Compound, Space group, Case, Functional, Remark, Surface energy σ [J/m²]
tetragonal yttrium scandium silicide YScSi (001), I4/mmm, -, r2SCAN meta-GGA, -, 0.98
tetragonal intermetallic CoZn3 (213), I4/mmm, -, r2SCAN meta-GGA, -, 1.48
GaPSe2S2, P222, (012) surface, r2SCAN meta-GGA, -, 0.21
cubic intermetallic LiMgAuSn (311), F-43m, -, r2SCAN+rVV10, perhaps lowered by a distortion, 0.65